Computed values

According to PBEsol on r²SCAN geometries, the prismatic stacking fault (PSF) on the (11$\bar{2}$0) plane of SiC (space group P6$_3$mc) (R = 1/2[1$\bar{1}$01]) (remark: not checked against measurements) has a fault energy per unit area of 1358 mJ/m². According to r2SCAN, the intrinsic stacking fault on (111) in Al (space group Fm-3m) (under 2% tensile biaxial strain in the plane) (remark: not checked against measurements) has a fault energy per unit area of 161 mJ/m². At the HSE06 on r²SCAN geometries level, the intrinsic stacking fault on (111) in GaSb (space group F-43m) shows a fault energy per unit area of 43.8 mJ/m². At the r²SCAN with an RPA correction level, the I$_2$ stacking fault on (0001) in ZnS (space group P6$_3$mc) shows a fault energy per unit area of -7.6 mJ/m².